Calculated properties

Task: estimate the DD-PBE0 on HSE06 geometries result for a vacancy–yttrium defect pair (V(O)–Y(La)) in hexagonal La2O3 in P-3m1 (charge +1, spin 1/2, on the O site with 6 La at a mean 2.73 Å, about Cs symmetry, nucleus: La with 7 O at 2.35 to 2.78 Å, 6.14 Å from the atom with the most spin, mean of 2 alike) (remark: the isotropic part lacks core polarization).
Answer: isotropic hyperfine constant a_iso of ¹³⁹La 12.2 MHz and anisotropic HF constant b of ¹³⁹La (defined by A∥ = a + 2b) 0.20 MHz